DFT results

When C12H21N2NaS (space group P-1) is calculated with r2SCAN+rVV10 shifted to the HSE06 gap, the absorption threshold for vertical transitions at α = 1 μm⁻¹ is 4.06 eV, the calculated blueshift of the absorption onset from the bandgap is 0.05 eV, the absorption threshold for vertical transitions at α = 10 μm⁻¹ is 4.07 eV, the direct absorption coefficient at 589 nm is 0.00 per μm and the theoretical maximum power conversion efficiency of a 0.5 μm thick solar cell from direct absorption is 0.0 %.

When monoclinic BaN4WZr (space group P21/m) is calculated with r2SCAN shifted to the HSE06 gap, the absorption threshold for vertical transitions at α = 1 μm⁻¹ is 2.89 eV, the calculated blueshift of the absorption onset from the bandgap is 0.05 eV, the absorption threshold for vertical transitions at α = 10 μm⁻¹ is 3.76 eV, the direct absorption coefficient at 589 nm is 0.00 per μm and the theoretical maximum power conversion efficiency of a 0.5 μm thick solar cell from direct absorption is 4.8 %.